Simulation summary

| compound | space group | theory | result |
|---|---|---|---|
| K2AgCr2O8·2H2O | P-1, No. 2 | DFT (r2SCAN) | electron DOS mass mde 17 m_0; electron effective density of states (Nc) at room temperature 1.8e+21 cm⁻³; energy offset of the next same-spin conduction band 1.55 eV; effective mass of holes 50 m_0; density of states effective mass of holes 17 m_0; effective density of states in the valence band at room temperature 1.7e+21 cm⁻³ |
| Ce2Rb3S6Sn | C2/m, No. 12 | r²SCAN+rVV10 | mean atoms-in-molecules (AIM) basin volume for Rb 27.9 Å3; mean atoms-in-molecules (AIM) basin volume for Ce 19.6 Å3; mean atoms-in-molecules (AIM) basin volume for Sn 23.4 Å3; mean atoms-in-molecules (AIM) basin volume for S 33.1 Å3 |
| C14H30CoN2O16 | P-1, No. 2 | r²SCAN+U+rVV10 | C 2p electron count per atom (filled states) 2.6; centroid of the occupied C 2p PDOS (E_VBM = 0) -5.51 eV; O 2p electron count per atom (filled states) 4.9; centroid of the occupied O 2p PDOS (E_VBM = 0) -3.76 eV |
| Cl5MnNp | C2/c, No. 15 | r²SCAN+U | Mn 3d electron count per atom (filled states) 5.2; centroid of the occupied Mn 3d PDOS (E_VBM = 0) -3.85 eV; Np 6d electron count per atom (filled states) 1.6; Np 5f electron count per atom (filled states) 4.2; centroid of the occupied Np 5f PDOS (E_VBM = 0) -0.39 eV; Cl 3p electron count per atom (filled states) 5.5 |
| In2La | Fd-3m, No. 227 | DFT (r2SCAN) | R(450 nm) 54 %; R(550 nm) 58 %; R(633 nm) 61 %; R(650 nm) 60 % |
| HfPd2Zn | Pmmn, No. 59 | DFT (r2SCAN) | volume per atom 16 A^3/atom |
| GdScO3 (gadolinium scandate) | Imma, No. 74 | DFT (r2SCAN) | mean Bader effective charge QB of Gd 2.13 e; mean Bader effective charge QB of Sc 2.08 e; mean Bader effective charge QB of O -1.40 e |
| BaCu2O8P2 | P-1, No. 2 | r²SCAN+U | Ba 5p electron count per atom (filled states) 6.0; centroid of the occupied Ba 5p PDOS (E_VBM = 0) -10.42 eV; Cu 3d electron count per atom (filled states) 9.2; centroid of the occupied Cu 3d PDOS (E_VBM = 0) -3.04 eV; P 3p electron count per atom (filled states) 1.0; centroid of the occupied P 3p PDOS (E_VBM = 0) -5.07 eV |
| InK3La2S6 | C2/m, No. 12 | r²SCAN+rVV10 | volume per atom 27 A^3/atom |
| La2CuAu3 | Fmmm | DFT (r2SCAN) | interband contribution to ε2 at 0.5 eV 56; interband contribution to ε2 at 0.75 eV 47; interband contribution to ε2 at 1 eV 36; interband contribution to ε2 at 1.25 eV 31; interband contribution to ε2 at 1.5 eV 21; interband contribution to ε2 at 2 eV 6.3 |
| Pd6SnAs | P4/mmm | DFT (r2SCAN) | mean atoms-in-molecules (AIM) basin volume for Pd 15.6 Å3; mean atoms-in-molecules (AIM) basin volume for Sn 15.4 Å3; mean atoms-in-molecules (AIM) basin volume for As 15.6 Å3 |
| Cu3NdO12Ru4 | Im-3, No. 204 | r²SCAN+U | magnitude of CQ(Ru) 44.9 MHz; frequency of the uppermost Ru NQR line 12.0 MHz; main component Vzz of the EFG tensor at O -7.59 ×10²¹ V/m²; asymmetry parameter η of the O EFG tensor 0.50; magnitude of CQ(O) 4.70 MHz; frequency of the uppermost O NQR line 1.35 MHz |
| InNZr3 | C2/m, No. 12 | DFT (r2SCAN) | bare Drude plasma energy 2.63 eV; minimum principal-axis bare plasma energy ħω_p,min 1.46 eV; first (lowest) plasmon energy 14.43 eV; solar absorptance of an opaque sample 45 %; luminous transmittance of a 10 nm thick film 20 %; width of the hyperbolic frequency range 0.00 eV |
| GaNb4Te8 | R3m, No. 160 | r²SCAN+rVV10 | average electron effective mass 1.10 m_0 |
| Rh5V2W | Pbam, No. 55 | DFT (r2SCAN) | (ρλ)_max (worst transport axis) 15.7 ×10⁻¹⁶ Ω m² |
| BaCuCl3 | P21/c | r²SCAN+rVV10 | mean atoms-in-molecules (AIM) basin volume for Ba 25.4 Å3; mean atoms-in-molecules (AIM) basin volume for Cu 14.5 Å3; mean atoms-in-molecules (AIM) basin volume for Cl 29.2 Å3 |